## YMo2Si2C [P4/mmm], substitutional Ge on the Si site, substitution level 1/16
PBEsol results
density of states within about 0.4 eV of the Fermi level: 0.536 states/eV per atom

## Zr3Se2 [I4/mmm], substitutional C on the Se site, 3.85% C doping
r²SCAN+SOC results
density of states within about 0.4 eV of the Fermi level: 0.463 states/eV per atom

## Pt9ZnSn2 [P4/mmm], substitutional Sb on the Sn site, substitution level 1/8
optB88-vdW results
density of states within about 0.4 eV of the Fermi level: 0.513 states/eV per atom

## La2Rh2Au [Cmmm], neutral Au vacancy defect, 25 atoms per supercell
r²SCAN+D3(BJ) results
density of states within about 0.4 eV of the Fermi level: 0.612 states/eV per atom

## Y2FeAl4Ga2 [I4/mmm]
PBEsol results
density of states within about 0.4 eV of the Fermi level: 0.493 states/eV per atom
spin polarisation near the Fermi level: -30.55 %
largest spin moment on one atom: 1.124 μB
magnetocrystalline anisotropy (positive for an easy axis): 0.005 meV/atom
magnetocrystalline anisotropy per volume (positive for an easy axis): 0.043 MJ/m³
orbital moment of the most magnetic element: 0.054 μB

## W2TiMoTe8 [P-6m2], neutral antisite Mo on the Te sublattice (site 2 of 4), 36 atoms per supercell
rev-vdW-DF2 results
density of states within about 0.4 eV of the Fermi level: 0.326 states/eV per atom

## ordered SrPt2Ga0.5Al1.5 [C222], substitutional Ba on the Sr site, substitution level 1/6
r²SCAN results
density of states within about 0.4 eV of the Fermi level: 0.451 states/eV per atom

## NiSb2 [Pa-3], neutral Sb vacancy, 24-atom cell
N12 results
density of states within about 0.4 eV of the Fermi level: 0.492 states/eV per atom

## HfVS2Se2, free-standing 2D crystal
HSE06 results
density of states within about 0.4 eV of the Fermi level: 0.091 states/eV per atom
spin polarisation near the Fermi level: 36.77 %
largest spin moment on one atom: 1.291 μB

## Ag10In3SnSb2 [Pm], neutral In vacancy defect (next to 12 Ag), 32 atoms per supercell
r²SCAN results
remark: doubtful: a label or description may not fit the structure that was computed
density of states within about 0.4 eV of the Fermi level: 0.301 states/eV per atom

## YRuRh2C [P4/mmm], neutral Y vacancy defect, 30 atoms per supercell
r²SCAN results
remark: doubtful: the average over energy may be far from the value at the Fermi level itself, and can even change the other way
density of states within about 0.4 eV of the Fermi level: 0.643 states/eV per atom

## CaCd3O4 [P4/mmm], neutral Cd vacancy defect (site 2 of 2), 32 atoms per supercell
r²SCAN results
density of states within about 0.4 eV of the Fermi level: 0.442 states/eV per atom

## Ta3V8Au [P3m1]
PBEsol results
density of states within about 0.4 eV of the Fermi level: 1.018 states/eV per atom
shear modulus (Hill average): 73.51 GPa
Young's modulus (Hill average): 197.0 GPa
elastic constant C11: 312.4 GPa
elastic constant C12: 153.0 GPa
elastic constant C13: 152.2 GPa

## Zr4GaSb [P4/mcc], neutral H interstitial defect, 24 atoms per supercell
r²SCAN+SOC results
density of states within about 0.4 eV of the Fermi level: 0.568 states/eV per atom

## Zr2NiSi2 [C2/m], Sb substituting for Si (4-fold site), 1 in 12
PBEsol results
density of states within about 0.4 eV of the Fermi level: 0.551 states/eV per atom

## Pd5AuAl6 [P2/m]
r²SCAN results
density of states within about 0.4 eV of the Fermi level: 0.275 states/eV per atom

## In2Al [C2/c], substitutional Ga on the Al site, substitution level 1/8
TASK results
density of states within about 0.4 eV of the Fermi level: 0.364 states/eV per atom

## ordered CaIrGa0.5Al0.5 [C2/c], substitutional Au on the Ir site, substitution level 1/8
PBEsol results
density of states within about 0.4 eV of the Fermi level: 0.440 states/eV per atom

## HfZr2 [P6/mmm], neutral Zr vacancy, 36-atom cell
optB88-vdW results
density of states within about 0.4 eV of the Fermi level: 1.076 states/eV per atom

## RuOs2Pd4 [C2/m]
r²SCAN+SOC results
density of states within about 0.4 eV of the Fermi level: 0.995 states/eV per atom

## Mg2Rh5ZnB2 [P4/mbm], substitutional Ag on the Mg site, substitution level 1/8
r²SCAN+SOC results
density of states within about 0.4 eV of the Fermi level: 0.336 states/eV per atom

## WRhPt14 [P4/mmm], neutral W-on-Pt antisite (site 2 of 5), 32-atom cell
HSE06 results
density of states within about 0.4 eV of the Fermi level: 0.818 states/eV per atom

## TiNb2Sb [P42/mmc], neutral antisite Sb on the Ti sublattice, 32 atoms per supercell
r²SCAN+SOC results
density of states within about 0.4 eV of the Fermi level: 0.815 states/eV per atom

## Ca6NiSb2 [P-62m], Pb substituting for Sb, 1 in 12
PBEsol results
density of states within about 0.4 eV of the Fermi level: 0.619 states/eV per atom